Compound, Symmetry, System, Functional, Remark, Result
clean CoSi2(111) with the surface stacking sequence Si/Co/Si, -, "surface Si atom (bonded to 3 Co and 2 Si, and to Al of the adsorbate; level with the adsorbate-free surface's top heavy atom; one of 2 alike) beside reacted AlMe2Cl (split into CH3AlCl (on Co and Si) and CH3 (on Si)), surface coverage 0.91 nm⁻²", PBEsol ΔSCF on r2SCAN+rVV10 geometries, "its lab check passed, but had no case like this; other products may be lower", "core-level Si 2p3/2 binding energy (from the Fermi level, calibrated to one measured line) 98.93 eV; core-level Si 2p3/2 binding-energy shift (relative to the substrate's own line) -0.65 eV"
low-density a-InGaZnO4 (ρ = 5.53 g/cm³), -, "O atom (neighbours Ga at 1.85 Å (which has 4 O), Zn at 1.89 Å (4 O), In at 2.10 Å (5 O)), no defects, quench #3, broadening = 1 eV, energy calibrated to expt. ZnO peak", r2SCAN with half a core hole, such values missed their lab check; a learned potential made the glass, onset of the O K-edge absorption (where the cross-section reaches 0.25 Mb) 532.09 eV; centroid of the O K-edge absorption (over 528 to 548 eV) 538.95 eV; peak energy of the O K-edge absorption (1st of 2 peaks) 535.5 eV; peak energy of the O K-edge absorption (2nd of 2 peaks) 538.5 eV
Al3Li, Pm-3m, 0.2 at.% excess Li, RPBE + transition-state theory with r2SCAN vibrations, the same calculation in r2SCAN missed its lab check on diffusion in compounds; a lower path may exist, Arrhenius activation energy at 300 °C of the net-transport (not tracer) diffusivity of Li 1.75 eV; log10 of the net-transport (not tracer) diffusivity of Li in cm²/s at 100 °C -22.7; log10 of the net-transport (not tracer) diffusivity of Li in cm²/s at 300 °C -15.1; log10 of the net-transport (not tracer) diffusivity of Li in cm²/s at 400 °C -12.8
free-standing (001) slab of polar orthorhombic (Pca21) ZrO2 with 6 cation layers, -, "polar axis c, with 1 × (O added as a peroxide) on each face per 27 Å² cell, faces named by its polarization as cut", HSE06 on r2SCAN+rVV10 geometries, not checked against measurements, energy of the crystal that it was cut from relative to the bulk monoclinic (P21/c) phase 62.7 meV per cation
BH3(ads) on Mo(111), -, -, detailed balance with unit sticking on r2SCAN+rVV10//rev-vdW-DF2, the same calculation in rev-vdW-DF2 missed its lab check on binding energies, log10 of the desorption rate constant in s⁻¹ (200 °C) -16.3; log10 of the desorption rate constant in s⁻¹ (300 °C) -10.5; log10 of the desorption rate constant in s⁻¹ (400 °C) -6.5
gaseous ScI2(OH), -, name: hydroxodiiodoscandium, ωB97X-D3(BJ), -, Hirshfeld charge on the Sc atom 0.61 e; Hirshfeld charge on each I atom -0.20 e; Hirshfeld charge on the hydroxo ligand -0.21 e
CH3N(CH2)CH2O(ads) on Cu(111), -, -, r2SCAN+rVV10//rev-vdW-DF2, the same calculation in rev-vdW-DF2 missed its lab check, "formation energy (against CH4(g), NH3(g), H2O(g) and H2(g)) 3.75 eV"
"Si(111), with one H on each top Si atom, then modified (added HCl: 1.7 per nm²)", -, "recoil ejection of Cl from the surface, kick along the outward normal to the Cl atom, which has 1 Cl-Si bond to the surface and lies 0.26 Å below the highest atom, 1.15 nm² cell at 0 K, one trajectory after a recoil of 4.911 eV", r2SCAN molecular dynamics, -, greatest force pulling the Cl back 2.64 eV/Å; rise of the Cl at the greatest force 0.51 Å; angle of its flight from the normal (as the Cl comes clear) 1 degrees; kinetic energy of its lateral motion (as the Cl comes clear) 0.00 eV; kinetic energy of the slab (as the Cl comes clear) 0.22 eV; largest displacement in the slab (as the Cl comes clear) 0.32 Å
Sr2GeN2, Cmce, "r2SCAN structure, axes a < b < c", PBEsol + Boltzmann transport with a constant mean free path, "not checked against measurements; its Fermi surface is small, so slight doping could change this greatly", "transverse orbital magnetoresistance Δρ/ρ (averaged over three axes, with field times mean free path at 100 T nm) 11 %; transverse orbital magnetoresistance Δρ/ρ (averaged over three axes, with field times mean free path at 1000 T nm) 220 %; longitudinal orbital magnetoresistance Δρ/ρ (averaged over three axes, with field times mean free path at 100 T nm) 5.9 %; longitudinal orbital magnetoresistance Δρ/ρ (averaged over three axes, with field times mean free path at 1000 T nm) 44 %"
free-standing (101) slab of polar orthorhombic (Pca21) HfO2 with 8 cation layers, -, "[001] polar axis, two-sided HCl adsorption, 3 per side per 36 Å² cell, sides defined by the as-cut polarization", r2SCAN+rVV10, "not checked against measurements; the film left that phase as it relaxed, and what it became depends on the search", mean bond length of Cl bound to 1 cation (at the polarization's negative face) 2.48 Å; mean Bader charge of Cl bound to 1 cation (at the polarization's negative face) -0.65 e; mean bond length of Cl bound to 2 cations (at the polarization's negative face) 2.56 Å; mean Bader charge of Cl bound to 2 cations (at the polarization's negative face) -0.67 e; mean bond length of O bound to 3 cations (at the polarization's negative face) 2.10 Å; mean Bader charge of O bound to 3 cations (at the polarization's negative face) -1.31 e
Ru, P63/mmc, "(0001) cleavage through a layer of substitutional S on Ru sites, sulfur sheet concentration 3.95/nm², equivalent to 1 in every 4 primitive planar cells, neutral supercell, split at an interlayer distance of 2.13 Å and then relaxed, S on the exposed face", r2SCAN, -, work function (of the face with S) 4.5 eV
C, Fd-3m, "interstitial Ti, neutral", HSE06, "from a small supercell, whose images affect the defect strongly", on-site force constant of Ti (softest direction) 56.1 eV/Å²; on-site force constant of Ti (intermediate direction) 56.1 eV/Å²; on-site force constant of Ti (stiffest direction) 111 eV/Å²